Computed values

- TaZrMg2N4 (Imma), Imma order with 62% unlike pairs: r²SCAN+SOC (remark: doubtful: it includes the strain energy of another functional's geometry) energy relative to the P2/m ordering 18.01 meV per atom